DFT results

With ωB97M-V/C-PCM//B3LYP-D4, we obtain for the rupture of the Si–N linkage of Si(NH$_{2}$)$_{3}$–NH$_{2}$ (a molecular model of silicon nitride) by H$_{3}$PO$_{4}$ and H$_{3}$O⁺ acting together in water (reactants plus 3 explicit H2O, preformed etchant complex conc. 1 M, associative mechanism) (remark: this method missed its lab check; probably overstates the barrier, as another protonated group would leave first; ωB97M-V's Si-N barriers are far below those from measured etch rates) a ΔG‡ at 25 °C (maximum rise in G from the reactants or any prior on- or off-path minimum) of 89.0 kJ mol⁻¹ and a log10 of the Eyring rate constant per bond (s⁻¹) at 25 °C and 1 M preassociated etchant of -2.8. Calculations on Sn–O bond cleavage in Sn(CH$_{3}$)(OH)$_{2}$-OSn(OH)$_{2}$CH$_{3}$ (tin-oxo photoresist cluster model) by HBr in aqueous solution (3 additional explicit water molecules, 1 M preassociated etchant, incoming ligand binds to the metal first) with PBE0-D3(BJ)/SMD//B3LYP-D4 (remark: this method missed its lab check; rough, as its top isn't a saddle; the metal has fewer neighbors than in many solids, so may react far more easily than its film; the metal may hold too few waters; ωB97M-V's barriers on metals are below measured ones; forms with a further bridge, which can be much lower, were left out) yield a ΔG‡(25 °C, largest rise from reactants or any earlier minimum) of 41.6 kJ mol⁻¹ and a log10 of the Eyring rate constant per bond (s⁻¹) at 25 °C and 1 M preassociated etchant of 5.5. Calculations on the aqueous cleavage of the Si-F bond of Si(OH)3-F by water (helped by NH4⁺) (3 added explicit waters, c(etchant) = 1 mol/L, associative path instead of the lowest path located) with ωB97M-V/C-PCM//B3LYP-D4 (remark: this method missed its lab check) yield a ΔG‡(25 °C, largest rise from reactants or any earlier minimum) of 98.3 kJ mol⁻¹. Calculations on HCl-mediated Ga–N bond scission in the GaN model cluster GaCl$_{2}$(H$_{2}$O)-NH$_{2}$ in water (3 additional explicit water molecules, 1 M preassociated etchant, incoming ligand binds to the metal first) with r2SCAN-D4/SMD//B3LYP-D4 (remark: this method missed its lab check; the metal has fewer neighbors than in many solids, so may react far more easily than its film; the metal may hold too few waters; ωB97M-V's barriers on metals are below measured ones) yield a ΔG‡(25 °C, largest rise from reactants or any earlier minimum) of 43.7 kJ mol⁻¹ and a log10 of the Eyring rate constant per bond (s⁻¹) at 25 °C and 1 M preassociated etchant of 5.1. Calculations on the aqueous cleavage of the Si-N bond of Si(NH2)(OH)2-NH2 (a cluster model of silicon nitride) by HF with H3O⁺ (3 further explicit waters, etchant at 1 mol/L, its parts already together, an alternative to the lowest path found, associative path) with ωB97M-V/SMD//B3LYP-D4 (remark: this method missed its lab check; ωB97M-V's Si-N barriers are far below those from measured etch rates) yield a ΔG‡(25 °C, largest rise from reactants or any earlier minimum) of 48.2 kJ mol⁻¹. Calculations on the aqueous oxidation of the Si-Sb bond of SiH2(OH)-SbH2 (a cluster model of antimony-doped silicon) by H2O2 (microsolvated by 3 additional H2O, c(etchant) = 1 mol/L, oxidation in multiple steps) with ωB97M-V/C-PCM//B3LYP-D4 (remark: this method missed its lab check) yield a ΔG‡(25 °C, largest rise from reactants or any earlier minimum) of 88.8 kJ mol⁻¹ and a decadic logarithm of the Eyring–Polanyi rate per bond in s⁻¹ at 25 °C with etchant at 1 mol dm⁻³ of -2.8. Calculations on bond-breaking attack by water, assisted by H2NCH2CH2NH2, on the Si–O bond of the low-k SiOCH model cluster Si(OSiH$_{3}$)$_{2}$(CH$_{3}$)–OSiH$_{3}$ in the aqueous phase (with 3 extra explicit water molecules and 1 M etchant, via an associative route) with ωB97M-V/SMD//B3LYP-D4 (remark: this method missed its lab check) yield a ΔG‡(25 °C, largest rise from reactants or any earlier minimum) of 62.8 kJ mol⁻¹, a decadic logarithm of the Eyring–Polanyi rate per bond in s⁻¹ at 25 °C with etchant at 1 mol dm⁻³ of 1.8 and a base-10 logarithm of the second-order rate constant per bond in L/(mol·s) from the Eyring equation at 25 °C and infinite dilution of 1.8. Calculations on the breaking of the Si-N bond by HF$_{2}$⁻(aq) in SiN_x modeled as the cluster Si(NHSiH$_{3}$)$_{2}$F-NHSiH$_{3}$ (with 3 extra explicit water molecules and 1 M etchant, via an associative route) with ωB97M-V/SMD//B3LYP-D4 (remark: this method missed its lab check; ωB97M-V's Si-N barriers are far below those from measured etch rates) yield a ΔG‡(25 °C, largest rise from reactants or any earlier minimum) of 37.5 kJ mol⁻¹, a decadic logarithm of the Eyring–Polanyi rate per bond in s⁻¹ at 25 °C with etchant at 1 mol dm⁻³ of 6.2 and a base-10 logarithm of the second-order rate constant per bond in L/(mol·s) from the Eyring equation at 25 °C and infinite dilution of 6.2. Calculations on the aqueous cleavage of the Si-O bond of Si(OH)3-OSiH3 (a cluster model of SiO2) by water (4 further explicit waters, in pure water, associative path) with PBE0-D3(BJ)/SMD//B3LYP-D4 (remark: this method missed its lab check) yield a ΔG‡(25 °C, largest rise from reactants or any earlier minimum) of 80.2 kJ mol⁻¹ and a log10(k$_{Eyring}$/s⁻¹) per bond at 25 °C in pure water of -1.2. Calculations on the aqueous cleavage of the Si-N bond of Si(NH2)F2-NHSiH3 (a cluster model of silicon nitride) by HF (3 further explicit waters, etchant at 1 mol/L, an alternative to the lowest path found, associative path) with ωB97M-V/SMD//B3LYP-D4 (remark: this method missed its lab check; ωB97M-V's Si-N barriers are far below those from measured etch rates) yield a ΔG‡(25 °C, largest rise from reactants or any earlier minimum) of 39.3 kJ mol⁻¹. With LC-ωPBE-D3(BJ)/SMD//B3LYP-D4, we obtain for H$_{3}$O⁺-mediated acid hydrolysis of SiCl(OH)$_{2}$-Cl at the silicon–chlorine bond in aqueous media (with 3 extra explicit water molecules and 1 M etchant, via an associative route) (remark: this method missed its lab check; probably too high, as the hydronium must stay beside the bond) a ΔG‡(25 °C, largest rise from reactants or any earlier minimum) of 71.1 kJ mol⁻¹ and a decadic logarithm of the Eyring–Polanyi rate per bond in s⁻¹ at 25 °C with etchant at 1 mol dm⁻³ of 0.3. With LC-ωPBE-D3(BJ)/SMD//B3LYP-D4, we obtain for Si-Si scission by H$_{3}$PO$_{4}$(aq) (Si model cluster: Si(SiH$_{3}$)$_{2}$(OH)-SiH$_{3}$) (adduct-free direct pathway, 1 M etchant, 3 added explicit waters) (remark: this method missed its lab check) a ΔG‡(25 °C, largest rise from reactants or any earlier minimum) of 135.1 kJ mol⁻¹ and a decadic logarithm of the Eyring–Polanyi rate per bond in s⁻¹ at 25 °C with etchant at 1 mol dm⁻³ of -10.9. Calculations on Si–Cl bond cleavage in Si(OH)$_{3}$-Cl by HF$_{2}$⁻ in aqueous solution (3 additional explicit water molecules, 1 M etchant, direct pathway without an adduct, not the lowest path found) with PBE0-D3(BJ)/SMD//B3LYP-D4 (remark: this method missed its lab check) yield a ΔG‡(25 °C, largest rise from reactants or any earlier minimum) of 40.1 kJ mol⁻¹. With ωB97M-V/C-PCM//B3LYP-D4, we obtain for OH⁻-mediated Ga–P bond scission in the GaP model cluster Ga(OH)$_{2}$(H$_{2}$O)-PH$_{2}$ in water (4 additional explicit water molecules, 1 M etchant, hydrolysis) (remark: this method missed its lab check; the vibrations don't confirm a saddle; the metal has fewer neighbors than in many solids, so may react far more easily than its film; the metal may hold too few waters; ωB97M-V's barriers on metals are below measured ones) a ΔG‡(25 °C, largest rise from reactants or any earlier minimum) of 94.4 kJ mol⁻¹ and a decadic logarithm of the Eyring–Polanyi rate per bond in s⁻¹ at 25 °C with etchant at 1 mol dm⁻³ of -3.7. Calculations on HCl-mediated Si–O bond scission in the SiO$_{2}$ model cluster Si(OSiH$_{3}$)$_{2}$F-OSiH$_{3}$ in water (3 further explicit waters, etchant at 1 mol/L, its parts already together, a second alternative to the lowest path found, associative path) with r2SCAN-D4/SMD//B3LYP-D4 (remark: this method missed its lab check) yield a ΔG‡(25 °C, largest rise from reactants or any earlier minimum) of 103.6 kJ mol⁻¹. With ωB97M-V/SMD//B3LYP-D4, we obtain for the aqueous cleavage of the Si-Br bond of Si(SiH3)3-Br (a cluster model of silicon after a halogen's etch) by water (helped by F⁻) (3 additional explicit water molecules, 1 M etchant, direct pathway without an adduct, not the lowest path found) (remark: this method missed its lab check; rough, as a constrained structure stands in for a saddle) a ΔG‡(25 °C, largest rise from reactants or any earlier minimum) of 29.5 kJ mol⁻¹.